DFT-PBEsol gives the (6 5 -1) surface of Ta (Im-3m) (unreconstructed, vicinal to (110)) (remark: not checked against measurements) a work function of 4.54 eV.
r²SCAN+rVV10 predicts that TiN(111), with a full layer of O in the places of the next N, and H on one O in three (remark: an idealized termination) has a work function of 3.55 eV.
r²SCAN+rVV10 predicts that Mo(110) under 3% of biaxial tension has a work function of 4.62 eV.
DFT-PBEsol predicts that the (5 4 -1) face of NiAl (nickel monoaluminide) (Pm-3m, no. 221) (stepped surface with (110) terraces, unreconstructed) (remark: not checked against measurements) has a work function of 4.70 eV.
optB88-vdW//rev-vdW-DF2 gives a (011) slab of PtSi (platinum silicide) (Pnma, no. 62) (outer planes as cut: Pt2/Si2/Si2/Pt2 at depths of 0.0/0.9/1.9/2.7 Å, axes: 5.7 × 3.6 × 6.0 Å) (remark: not checked against measurements) a work function of 5.22 eV. Experiment gives PtSi (Pnma) a work function of 5.4 eV (approximate mid-value of reported values).
RPBE//rev-vdW-DF2 predicts that a (211) slab of RuAl (ruthenium aluminide) (Pm-3m, no. 221) (remark: not checked against measurements) has a work function of 4.40 eV.
optB88-vdW//rev-vdW-DF2 predicts that a (001) slab of RhSi (rhodium silicide) (Pnma, no. 62) (outer planes as cut: Si/Si/Rh/Rh at depths of 0.0/0.7/1.7/2.3 Å, axes: 5.6 × 3.1 × 6.4 Å) (remark: not checked against measurements) has a work function of 4.88 eV.
r²SCAN+rVV10//rev-vdW-DF2 gives a (211) slab of Al3Ta (tantalum trialuminide) (I4/mmm, no. 139) (outer planes as cut: Al/Ta/Al/Al at depths of 0.0/0.4/0.8/1.3 Å, axes: 3.8 × 3.8 × 8.6 Å) (remark: not checked against measurements) a work function of 4.01 eV. Experimentally, Al3Ta (phase not stated) has a work function of 3 eV (1500 K, approximate).